| compound | space group | system | theory | remark | defect formation energy [eV] |
|---|---|---|---|---|---|
| Hg6ZnSe3Te4 | Cm, No. 8 | Se_Te (q = 0) (site 2 of 4), 42-atom cell, from the pure elements | PET-OMAD-S (machine-learned potential) | - | -0.19 |
| Y2Ni4ZnAs3 | P-4m2 | neutral As vacancy (4-fold site), 30-atom cell, from the pure elements | DFT-PBEsol | - | 3.29 |
| Sc4Rh2CoPd | R-3m, No. 166 | Co_Pd (q = 0), 32-atom cell, from the pure elements | r2SCAN+rVV10 | doubtful: the cells may be in different spin or electronic states, so their differences needn't come from the stated change | 0.27 |
| ordered ZnSe0.75Te0.25 | Amm2, No. 38 | v_Zn (q = 0) (next to 3 Se and 1 Te), 32-atom cell, from the pure elements | vdW-DF | doubtful: it includes the strain energy of another functional's geometry | 2.02 |
| MgPb3Sn2Te6 | P-1 | neutral Pb vacancy (site 2 of 2), 36-atom cell, from the pure elements | PET-OMat-S (machine-learned potential) | - | 0.98 |
| Zr2Pd2Ag2InAl | P-4m2, No. 115 | v_Ag (q = 0), 32-atom cell, from the pure elements | DFT-PBEsol | - | 0.35 |
| CdHg6ZnSe8 | P-42m, No. 111 | Hg_Se (q = 0) (next to 3 Hg and 1 Zn), 32-atom cell, from the pure elements | optB88-vdW | doubtful: it includes the strain energy of another functional's geometry | 1.36 |
| Sc8CN3S3 | R-3m | neutral N interstitial, 30-atom cell, from the pure elements | MS1 | doubtful: it includes the strain energy of another functional's geometry | -2.92 |
| Ta2MoCo9 | P-3m1, No. 164 | v_Co (q = 0) (next to 8 Co, 1 Mo and 3 Ta), 36-atom cell, from the pure elements | PET-OMat-S (machine-learned potential) | - | 1.94 |
| In4Ga2Te3Se3 | P3m1, No. 156 | v_Se (q = 0) (site 3 of 3), 36-atom cell, from the pure elements | PET-OMat-S+D3(BJ) (machine-learned potential) | - | 2.42 |
| HfZr3Sb2As2 | P3m1, No. 156 | O_i (q = 0), 32-atom cell, from the pure elements | DFT-PBEsol | - | -1.86 |
| Hf6CN5 | R-3, No. 148 | v_C (q = 0), 48-atom cell, from the pure elements | DFT-PBEsol | - | 1.63 |
| V2Pd2C | R-3m, No. 166 | B_i (q = 0), 35-atom cell, from the pure elements | DFT-r2SCAN | - | -0.30 |
| Mo2CSi | P-6m2, No. 187 | v_Si (q = 0), 36-atom cell, from the pure elements | DFT-r2SCAN | - | 1.52 |
| AgCu4Sn | F-43m, No. 216 | Ag_Cu (q = 0), 24-atom cell, from the pure elements | DFT (LDA) | doubtful: it includes the strain energy of another functional's geometry | 0.18 |
| MgScCuZn | F-43m | neutral Zn-on-Cu antisite, 32-atom cell, from the pure elements | DFT-HSE06 | doubtful: it includes the strain energy of another functional's geometry | -0.17 |
| CuTi2Bi3 | P-4m2 | neutral Bi-on-Ti antisite, 24-atom cell, from the pure elements | MACE-MPA-0 (machine-learned potential) | - | 1.17 |
| Sr2Ag4In3Al | P-4m2, No. 115 | Ag_In (q = 0) (4-fold site), 30-atom cell, from the pure elements | OFR2 | doubtful: it includes the strain energy of another functional's geometry | 0.61 |
| WPd5Cu4 | P4/mmm, No. 123 | v_W (q = 0), 40-atom cell, from the pure elements | DFT-PBEsol | - | 2.13 |
| Sc4ZrO | P-1, No. 2 | Zr_i (q = 0), 36-atom cell, from the pure elements | DFT-r2SCAN | - | 2.30 |
| AgGeAsO5 | C2/c | neutral As-on-Ge antisite, 32-atom cell, from the pure elements | SevenNet-0 (machine-learned potential) | - | 2.04 |
| CuGa2Te4 | P-42m, No. 111 | v_Te (q = 0), 28-atom cell, from the pure elements | DFT (LDA) | doubtful: it includes the strain energy of another functional's geometry | 1.63 |
| Ni2CuAl5 | R3m, No. 160 | v_Ni (q = 0) (12-fold site), 32-atom cell, from the pure elements | r2SCAN+rVV10 | - | 1.31 |
| Pb2Cd2S3Te | P1, No. 1 | Cd_Pb (q = 0) (next to 5 S and 1 Te), 32-atom cell, from the pure elements | DFT-r2SCAN | - | 0.00 |
| CsK3Cu2P2 | Pm, No. 6 | v_Cs (q = 0), 32-atom cell, from the pure elements | DFT-r2SCAN | - | 0.85 |
| Mg4RhPd2Ag | R-3m | neutral Ag vacancy, 32-atom cell, from the pure elements | DFT-PBEsol | - | 0.60 |
| Nb2Si3C5 | P3m1, No. 156 | v_C (q = 0) (site 2 of 5), 40-atom cell, from the pure elements | r2SCAN+rVV10 | - | 1.93 |
| titanium monosilicide | Cmmm, No. 65 | v_Ti (q = 0), 32-atom cell, Ti-rich | WC | doubtful: it includes the strain energy of another functional's geometry | 1.64 |
| Pd4Ag3Te | I4/mmm, No. 139 | Ag_Te (q = 0), 32-atom cell, from the pure elements | MS-B86bl | doubtful: it includes the strain energy of another functional's geometry | 0.73 |
| Sc2CoAl3 | P63/mmc | neutral Co-on-Sc antisite, 36-atom cell, from the pure elements | DFT-r2SCAN | - | 1.61 |
| Sc2ZrO | Cmmm, No. 65 | v_Sc (q = 0), 36-atom cell, from the pure elements | MACE-MPA-0 (machine-learned potential) | - | 1.68 |
| Ta3W5 | Im-3m, No. 229 | W_Ta (q = 0), 32-atom cell, W-rich | DFT-PBEsol | - | -0.23 |